Computed values

compound  space group  functional  shear modulus [GPa]  Young's modulus E [GPa]
Zr$_{6}$Ti$_{12}$O  R$\bar{3}$m, no. 166  r²SCAN  44  116
GaSn3S7  R-3  r2SCAN+rVV10  23  57
CdHf2O5  Cc  r²SCAN  57  155
TaRh  P4/mmm, no. 123  r²SCAN  88  238
ZrNbFe3Ga  P-3m1  r²SCAN  81  206
Mn3Te4  C2/m  r²SCAN  16  44
NaAgF2  P63/mmc  r²SCAN  17  48
LiCa$_{6}$Ni$_{5}$N$_{6}$  Pmmm, no. 47  r²SCAN  53  135
TaAu2  I4/mmm  r²SCAN  55  149
MnFeF$_{6}$  P2$_{1}$/c, no. 14  r2SCAN+U  34  69
MgHgNi2O4  P-3m1  r2SCAN+U  35  97
CrTiSe$_{2}$  P$\bar{3}$m1, no. 164  r²SCAN  38  97
Sn$_{2}$(PO$_{4}$)Cl  P2$_{1}$, no. 4  r2SCAN+rVV10  14  34
Y$_{3}$FeC  Cmcm, no. 63  GGA-PBEsol  26  70
Fe$_{6}$NiRh$_{4}$Ga  P2/m, no. 10  r²SCAN  64  175
Ag$_{2}$CdGeTe$_{4}$  I$\bar{4}$, no. 82  r2SCAN+rVV10  14  37